{"compound": "amorphous HfO2 with 6.7 OH/nm²", "system": "reaction O-H* + Hf(MeCp)2Me2 → O-Hf(MeCp)Me2* + MeCpH (Hf(MeCp)2Me2 = dimethylbis(methylcyclopentadienyl)hafnium) at a full inhibitor layer of acetylacetone (enol) (bound by Hacac + OH* → C5H7O2* + H2O; 3.3 per nm²), less one molecule per cell,, A = 1.19 nm² per cell", "method": "rev-vdW-DF2//r2SCAN+rVV10", "remark": "not checked against measurements; from a constrained structure, not a true saddle; one patch of a glass that a learned potential made", "apparent barrier (transition state vs. separated reactants) [eV]": 3.49, "energy barrier with respect to the adsorbed state [eV]": 4.12, "ΔE_TS, inhibited minus uninhibited surface, each at its best site [eV]": 3.36}